crystal & space group & system & method & remark & result \\
\hline
Ir5Pt & Cmmm & +2% biaxial strain in the (001) plane, other dimensions held & DFT-HSE06 & without LO-TO splitting & highest Γ-point phonon frequency 190 cm^-1 \\
Ga3P2As & C2/m, #12 & - & DFT-HSE06 & - & calculated band-gap energy 1.18 eV \\